formula & symmetry & method & remark & formation energy [eV per atom] \\
\hline
NiAlCu$_{2}$ & I$\bar{4}$m2 & HSE06 & - & -0.28 \\
LuTiNO$_{2}$ & I2$_{1}$2$_{1}$2$_{1}$ & HSE06 & - & -2.77 \\
Zr$_{3}$Sb & Pmmn & r²SCAN+D3(BJ) & - & -0.47 \\
Mg$_{6}$GaAl & P4/mmm & r²SCAN+SOC & - & -0.03 \\
CdSnSeTe & P3m1 & rVV10 & - & -0.28 \\
KAu$_{2}$SbSe$_{4}$ & I$\bar{4}$2m & HSE06 & doubtful: it includes the strain energy of another functional's geometry & -0.24 \\
Zn$_{2}$SeTe & I$\bar{4}$2d & HSE06 & doubtful: it includes the strain energy of another functional's geometry & -0.72 \\
Ir$_{2}$CuAl & Fm$\bar{3}$m & r²SCAN+D3(BJ) & - & -0.41 \\